When NaBa2Ni3O6 in Fmmm is calculated with PBE+U, the maximum local spin moment is 1.030 μB.